Computed values

crystal; space group; method; cell volume per atom [A^3/atom]
BiDy3Ge3S12; R3c; r²SCAN; 22.0
CeGeNRh; P4/nmm; r²SCAN; 17.2